| Formula | Case | Functional | Remark | Polar displacement at the film center normalized to the bulk value (along the bulk polar direction) [%] | Magnitude of the in-plane cation off-centering relative to the anions at the slab center [angstrom] | Size of the out-of-plane polar shift between the cation and anion sublattices in the middle of the film [angstrom] |
|---|---|---|---|---|---|---|
| unsupported (100) nanosheet comprising 6 cationic layers of orthorhombic Pca21-ZrO2 | polar c axis, 1 O replaced with Cl (2 Cl per O) on each face of a 26 Å² surface cell | r2SCAN+rVV10 | not checked against measurements | 106 | 0.305 | 0.000 |